[ωB97M-V//ωB97X-D3(BJ)] the gas-phase dissociative ionization e⁻ + MoO2H2 → Mo(O)H2⁺ + O + 2 e⁻ (remark: not checked against measurements): thermochemical reaction threshold ΔE(0 K) = 14.61 eV
[B2GP-PLYP-D3(BJ)//ωB97X-D3(BJ)] gas-phase dissociative electron attachment e⁻ + guan → (CH3)2CHNCNCH(CH3)2⁻ + NMe2, parent molecule: the neutral radical of the N,N'-diisopropyl-2-dimethylamidoguanidinato ligand (remark: not checked against measurements): thermochemical reaction threshold ΔE(0 K) = 1.06 eV